[AM05] AlB2-type NbB2, [11-20]–[0001] shear strain: +3%: density of states within about 0.2 eV of the Fermi level = 0.351 states/eV per atom, mean Fermi velocity = 8.042 10⁵ m/s
[optB86b-vdW+SOC] trigonal Al10WTa [P312]: density of states within about 0.4 eV of the Fermi level = 0.366 states/eV per atom
[HSE06+D3(BJ)] triclinic C2H4FNS [P-1]: calculated band gap = 3.86 eV
[rev-vdW-DF2] Nb3Ru6Ti2Al [Immm] (remark: doubtful: the average over energy may be far from the value at the Fermi level itself, and can even change the other way): density of states within about 0.4 eV of the Fermi level = 0.854 states/eV per atom